Calculated properties

Q: What does DFT-r2SCAN give for hexagonal WMo3S8 in P-6m2, No. 187 (remark: doubtful)?
A: The electron effective mass is 0.64 m_0.

Q: What does DFT-r2SCAN give for monoclinic Cs3Rb3H3BrCl2 in Cm, No. 8?
A: The electron effective mass is 0.51 m_0.

Task: estimate the DFT-HSE06 result for cubic SrCaAuSb in F-43m, No. 216.
Answer: electron effective mass 0.31 m_0

Task: estimate the r²SCAN+D3(BJ)-ATM result for tetragonal K2TlTaSe4 in I-42m, No. 121.
Answer: electron effective mass 1.06 m_0

Task: estimate the MGGAC result for monoclinic PbZn3S2Se2 in Pm, No. 6.
Answer: electron effective mass 0.54 m_0

Task: estimate the r²SCAN+D3(BJ) result for CuAu3F8 in C2/m.
Answer: electron effective mass 2.62 m_0

Q: What does rVV10 give for SnB2O3Br2 in P31m (remark: doubtful: the gap is so narrow that the bands may be inverted)?
A: The electron effective mass is 1.12 m_0.

Q: What does TM give for cubic LiAg3ZrSe4 in P-43m, No. 215?
A: The electron effective mass is 0.29 m_0.